Calculated properties

Co3Rh (space group P-6m2), under uniaxial strain of -1% in the [0001] direction by CHGNet 0.3.0 (machine-learned potential) => energy relative to the unstrained cell 0.792 meV/atom, uniaxial stress, positive in tension -2.151 GPa
TiPdNi2Ge2 (space group P4mm) by optB86b-vdW => density of states within about 0.2 eV of the Fermi level 1.091 states/eV per atom, spin polarisation near the Fermi level -2.09 %, largest spin moment on one atom 0.055 μB
Ta2O5 (tantalum(V) oxide) (space group Pnma), lattice fixed to that of V2O5 by DFT (PBEsol) => onset of strong absorption (10 per μm) 4.094 eV, reflectance at 589 nm 14.44 %, refractive index at 589 nm 2.226, extinction coefficient at 589 nm 0.000, refractive index at 193 nm 2.148, extinction coefficient at 193 nm 0.904; vs expt.: unstrained Ta2O5 (phase not stated): refractive index 2.24 (single crystal, at 514.5 nm)
Fe2Co5Ni (space group I4/mmm) by PET-OMat-S (machine-learned potential) => volume 11 Å³/atom
HfNbZn6 (space group P4/mmm) by DFT (PBEsol) => volume 15 Å³/atom
rock-salt CoO (space group Fm-3m), +1.6% biaxial strain in the (110) plane by rigid-ion Morse (force field) (remark: not the ground state) => energy relative to the unstrained cell 4.811 meV/atom, mean in-plane stress, positive in tension 4.941 GPa
Mo3NbSe7Te (space group P3m1) by HSE06+D3(BJ) => density of states within about 0.4 eV of the Fermi level 0.199 states/eV per atom
NiSiV (space group Pnma) by DFT (r2SCAN) => longest distance from Si to its first shell of neighbours 2.548 Å